Calculated properties

compound	system	method	remark	infrared intensity I⊥ (per cell, field perpendicular to the surface plane) [km/mol]
pristine Si(001)(2×1)	band of the rock of AsH2 bonded to Ge (one mode per cell) at the reacting site after the step AsH3(g) → AsH2* + H* (at neighbouring atoms of two dimers in one row (bare Ge and bare Ge)), lateral cell size 2.4 nm²	rev-vdW-DF2	not checked against measurements; the product may have lower forms	2.6
amorphous SiO2 with a surface OH density of 4.1 nm⁻²	band of the bend of OH bonded to Si (mixed with the Si-O stretch of OH bonded to Si; the higher in wavenumber of 2 such; 2 modes per cell) at the reacting site before the step O-H* + O-MoCl4* → (O)2MoCl3* + HCl (earlier: MoCl5 binds at O-H and loses Cl as HCl), lateral cell size 1.5 nm²	rev-vdW-DF2	not checked against measurements; one small patch, and a learned potential made the glass	30